First-principles data

bixbyite In2O3 (Ia-3), Ti on In's site next to interstitial O, charge 0, spin 1/2, on the In site with 6 O at a mean 2.19 Å, about C1 symmetry, nucleus: In with 6 O at 2.12 to 2.20 Å, 3.76 Å from the atom with the most spin
functional: hybrid DFT (HSE06)
remark: this charge is never the stable one
e²Qq/h of ¹¹⁵In: 125 MHz
quadrupole asymmetry parameter: 0.46
∫(ρ↑ − ρ↓) dV over the atom's Voronoi cell: 0.000 electrons
site-projected net spin of s character (PAW sphere): -0.002 electrons
PAW-sphere p spin population of the atom: -0.001 electrons
atomic d spin population ρ$_{d}$ (PAW sphere): 0.002 electrons

InGaZnO$_{4}$ (No. 10), vacancy–Ga defect pair (VZn–GaZn), Ga and Zn ordered in rows, charge 0, spin 1/2, about Cs symmetry, nucleus: In with 6 O at 2.14 to 2.22 Å, 3.98 Å from the atom with the most spin
functional: r2SCAN on HSE06 geometries
remark: this charge is never the stable one
e²Qq/h of ¹¹⁵In: 147 MHz
∫(ρ↑ − ρ↓) dV over the atom's Voronoi cell: 0.000 electrons